DFT results

PbPdBN (P4/nmm, #129) / PET-OMat-S (machine-learned potential) (remark: without LO-TO splitting) / highest optical phonon frequency at Γ 1275 1/cm
SrCaMg4Al4N8 (P1, #1), (001) in-plane biaxial strain of +0.75% / r²SCANh / calculated electronic band gap 3.60 eV